Simulation summary

compound; case; theory; remark; result
free-standing (110) film of 16 cation layers cut from zinc blende (F-43m) AlN; indexed with a = 4.4 Å, b = 4.4 Å, c = 4.4 Å, no adsorbates; one-shot HSE06 on r2SCAN+rVV10 orbitals and geometries; not checked against measurements; "surface energy (mean of both faces) 2.46 J/m²; energy relative to the bulk wurtzite (P63mc) phase 309.6 meV per cation; energy of the crystal that it was cut from relative to the bulk wurtzite (P63mc) phase 51.4 meV per cation"
antipolar o-HfO2 (100) film (Pbca, freestanding, 4 cation layers thick); indexed with a = 10.0 Å, b = 5.2 Å, c = 5.0 Å, no adsorbates; HSE06 on r2SCAN+rVV10 geometries; "not checked against measurements; it may have no barrier to the lower form; only metastable"; "surface energy (mean of both faces) 1.95 J/m²; energy relative to the bulk monoclinic (P21/c) phase 856.4 meV per cation; magnitude of the difference between its faces' vacuum levels 0.00 eV"